{"compound": "InGaZnO4 (amorphous)", "system": "In atom (bonded to 5 O; 3.50 Å from the defect) at interstitial H (charge -1; as a hydroxyl; nearest metals Ga at 2.4 Å, Ga at 2.6 Å, Zn at 2.9 Å, In at 2.9 Å and Zn at 3.0 Å)", "method": "HSE06 on r2SCAN geometries", "remark": "such values missed their lab check, which had only other elements; a learned potential made the glass; it may ionize in a larger cell; metals trap two of the electrons, and in HSE06 such forms are almost never as stable as charge +1; includes a lasting rearrangement of the glass", "quadrupole coupling C_Q of ¹¹⁵In [MHz]": 79}